First-principles data

We ran PBEsol on rescaled r2SCAN geometries on a freestanding 1.12 nm (110) film of tungsten [No. 229] (5 atomic planes, ordered array of 7 H adatoms per nm² on the upper surface) (remark: this method missed its lab check on elements' work functions) and found that its work function (mean of the top and bottom faces) is 4.77 eV.
When an O atom (bonded to 3 Ga; 2.88 Å from the defect) at interstitial H (charge -1; as H on metal; nearest metals Ga at 1.7 Å, In at 1.8 Å, Ga at 2.3 Å, In at 2.8 Å and Ga at 3.6 Å) in amorphous In-Ga oxide (In:Ga = 1:5) is calculated with DFT (r2SCAN) (remark: such values missed their lab check; a learned potential made the glass; usually not the lowest form at this charge), the quadrupole coupling C_Q of ¹⁷O is 3.15 MHz and the field-gradient asymmetry η is 0.89.
When Mn on Bi's site in rhombohedral Bi2Te3 [R-3m] is calculated with hybrid DFT (HSE06) (remark: this charge state isn't settled), the distance from the Mn atom to its nearest neighbour, Te (charge -1) is 2.91 Å and the displacement of the Mn atom from the lattice site (charge -1) is 0.12 Å.
When a Ga atom (bonded to 4 O at 1.83 to 1.89 Å) (the lower in coupling of 2 such) in amorphous In-Ga-Zn oxide (In:Ga:Zn = 3:2:1) (defect-free, quenched sample 8) is calculated with HSE06 on r2SCAN geometries (remark: such values missed their lab check; a learned potential made the glass), the quadrupole coupling C_Q of ⁷¹Ga is -19.6 MHz.
When an O atom (bonded to 2 Ga and 1 Zn; 3.13 Å from the defect) at interstitial H (charge +1; as a hydroxyl; nearest metals Ga at 2.4 Å, Zn at 2.6 Å, Ga at 2.7 Å, Zn at 2.9 Å and Ga at 3.1 Å) in amorphous oxide of Ga and Zn in the atomic ratio 1:1 is calculated with DFT (r2SCAN) (remark: such values missed their lab check; a learned potential made the glass), the quadrupole coupling C_Q of ¹⁷O is 4.93 MHz and the field-gradient asymmetry η is 0.76.
We ran RPBE//rev-vdW-DF2 on the dissociation of adsorbed RhF6 into adsorbed RhF5 and F on Zn-precovered Rh(111) (15.9 Zn atoms per nm²) (1.01 nm² surface supercell) (remark: it binds differently on the clean surface; further bonds break past the saddle) and found that its energy of the transition state less that on the clean surface, both relative to the gas is -1.36 eV.
When trisilylamine adsorbed on β-Si3N4(0001) with 6.0 OH and 6.0 NH per nm² (non-dissociative adsorption, θ = 0.67 nm⁻²) is calculated with ωB97M-V//r2SCAN+rVV10 (remark: not checked against measurements; the surface is metastable, as it has a lower form), the adsorption energy (negative if bound) is -0.66 eV.
We ran DFT (r2SCAN) on Mg on Hf's site next to a vacancy of O in monoclinic HfO2 [P21/c] (on the O site with 3 Hf neighbours at a mean 2.08 Å, net spin 0 μB at charge +2 and 1 μB at charge +1) (remark: one charge is never the lowest (negative U); this method missed its lab check) and found that its transition level above valence band (+2/+1) is 0.18 eV and its transition level below conduction band (+2/+1) is 4.41 eV.